PBEsol gives LiGaI$_{4}$ (I-4) (remark: doubtful: it relaxed to a cell whose proportions differ from the given one's by over 8%) a static ε$_{r}$ of 5.6.
PBEsol predicts that Mg2Be4SeS5 (P1) has a static ε$_{r}$ of 7.8.
PBEsol gives K$_{2}$HSeI (P2$_{1}$/m) a static ε$_{r}$ of 6.0.
PBEsol+D3(BJ)-ATM gives vacancy-ordered double perovskite Cs2HfBr6 (Fm-3m) a static ε$_{r}$ of 6.9.
PBEsol gives FrAu$_{3}$S$_{2}$ (P-3m1) a static ε$_{r}$ of 8.7.
PBEsol gives AcLuS$_{3}$ (Cmcm) (remark: doubtful) a static ε$_{r}$ of 18.1.
PBEsol predicts that Mg$_{2}$Zn$_{4}$SSe$_{2}$Te$_{3}$ (Pm) (remark: doubtful) has a static ε$_{r}$ of 10.1.
r2SCAN gives Zn$_{2}$SnGeP$_{4}$ (I-4) a static ε$_{r}$ of 12.6.